Task: estimate the HSE06 (relaxed in HSE06) + transition-state theory with r²SCAN prefactors result for interstitial H in amorphous InGaZnO4 of low density (4.75 g/cm³) (mean over samples) (remark: a learned potential made the glass; the activation energy is too high, to judge by measurements).
Answer: log10 of the effective defect diffusivity in cm²/s at 100 °C, Fermi level at the conduction band minimum, including trapping at charge -1 -21.8, log10 of the effective defect diffusivity in cm²/s at 200 °C, Fermi level at the conduction band minimum, including trapping at charge -1 -17.5, log10 of the effective defect diffusivity in cm²/s at 300 °C, Fermi level at the conduction band minimum, including trapping at charge -1 -14.7 and log10 of the effective defect diffusivity in cm²/s at 400 °C, Fermi level at the conduction band minimum, including trapping at charge -1 -12.8

Q: What does scalar-relativistic r²SCAN give for a neutral Ni atom interacting with a neutral Ba atom in vacuum (lowest-energy electronic state found)?
A: The energy gap between the two lowest electronic configurations found at 0.4 Å is 0.66 eV, the energy gap between the two lowest electronic configurations found at 0.45 Å is 0.42 eV, the energy gap between the two lowest electronic configurations found at 0.5 Å is 0.97 eV, the energy gap between the two lowest electronic configurations found at 0.6 Å is 0.61 eV, the energy gap between the two lowest electronic configurations found at 0.7 Å is 0.19 eV and the energy gap between the two lowest electronic configurations found at 0.8 Å is 0.49 eV.